Calculated properties

formula  system  theory  remark  result
interstitial-type O defect near the interface of an orthorhombic Hf0.5Zr0.5O2(100) layer on non-crystalline Al2O3  0.6 Å into the orthorhombic Hf0.5Zr0.5O2 from interface 1, bonded to 1 Hf + 1 O + 1 Zr at charge 0, bonded to 2 Al + 1 Hf + 1 Zr at charge -2  r²SCAN  one site in one model; a metastable level in HSE06; the defect moves or rebonds away from this site; the same calculation in HSE06 missed its lab check  CTL (0/-1) relative to the o-Hf0.5Zr0.5O2 VBM 1.92 eV
V_O–2H complex near the o-Hf0.5Zr0.5O2(100)/a-SiO2 interface  1.8 Å into the orthorhombic Hf0.5Zr0.5O2 from interface 1  TASK  one site in one model; the same calculation in HSE06 missed its lab check  CTL (0/-1) relative to the o-Hf0.5Zr0.5O2 VBM 4.87 eV; CTL (0/-2) relative to the o-Hf0.5Zr0.5O2 VBM 4.95 eV; CTL (-1/-2) relative to the o-Hf0.5Zr0.5O2 VBM 5.03 eV